| formula | space group | theory | remark | result |
|---|---|---|---|---|
| TiNbPd6 | P4/mmm | r2SCAN | - | absolute value of eQV_zz/h at the niobium nucleus 5.82 MHz; highest-frequency Nb NQR line 0.970 MHz |
| Ba2Ag3Zn2 | C2/m | r2SCAN | - | Ba 5p PDOS per atom integrated over occupied states 6.0; occupied Ba 5p band center relative to the Fermi level -14.09 eV; Ag 4d PDOS per atom integrated over occupied states 9.9; occupied Ag 4d band center relative to the Fermi level -4.91 eV; Zn 3d PDOS per atom integrated over occupied states 10; occupied Zn 3d band center relative to the Fermi level -7.49 eV |
| C2H5ClN4 | P21/c | r2SCAN+rVV10 | - | m_e* 6.70 m_e |
| NdRhIn | P-62m | r2SCAN | metallic, and in good metals electrons carry most of the heat | Pugh ratio (K/G) 3.18; longitudinal wave velocity 3.95 km/s; speed of sound (transverse waves) 1.86 km/s; average sound velocity 2.09 km/s; T_D 221 K; κ_min 0.54 W/(m·K) |